DFT results

Q: What does DFT (r2SCAN) give for wurtzite GaN with Sr on 25% of the cation sites and Si on 25% of the cation sites (stress-free, one quasi-random Ga24Sr12Si12N48 cell) (remark: not checked against measurements; functionals disagree widely)?
A: The squared thickness-mode coupling factor k_t² is 0.7 %.

Q: What does hybrid DFT (HSE06) give for wurtzite-type Zn0.67Mg0.33O with strontium substituted on 16.7% of the cation sites (stress-free, Zn24Mg16Sr8O48 SQS supercell, one configuration) (remark: not checked against measurements)?
A: The squared thickness-mode coupling factor k_t² is 15.5 %.

Q: What does DFT (r2SCAN) give for wurtzite ZnO with Ga on 12.5% of the cation sites and compensating vacancies on 6.25% of the cation sites (stress-free, one quasi-random Zn39Ga6O48 cell) (remark: not checked against measurements)?
A: The squared thickness-mode coupling factor k_t² is 9.7 %.

Q: What does DFT (LDA) give for wurtzite Zn0.67Mg0.33O with In on 4.17% of the cation sites and compensating vacancies on 2.08% of the cation sites (stress-free, one quasi-random Zn29Mg16In2O48 cell) (remark: not checked against measurements; functionals disagree widely)?
A: The squared thickness-mode coupling factor k_t² is 18.2 %.

Q: What does r2SCAN+rVV10 give for wurtzite Zn0.67Mg0.33O with Sc on 8.33% of the cation sites and compensating vacancies on 4.17% of the cation sites (stress-free, one quasi-random Zn26Mg16Sc4O48 cell) (remark: not checked against measurements; functionals disagree widely)?
A: The squared thickness-mode coupling factor k_t² is 36.7 %.

Q: What does DFT (LDA) give for wurtzite ZnO:Sn with 2.08% cation-site substitution and 2.08% of cation sites vacant for charge compensation (stress-free, Zn46SnO48 SQS supercell, one configuration) (remark: not checked against measurements; the gap is narrow, which makes responses unsure)?
A: The squared thickness-mode coupling factor k_t² is 10.0 %.

Q: What does r2SCAN+rVV10 give for wurtzite ZnO with Cd on 8.33% of the cation sites ((0001) film at -1% biaxial strain, one quasi-random Zn44Cd4O48 cell) (remark: not checked against measurements)?
A: The squared thickness-mode coupling factor k_t² is 7.3 %.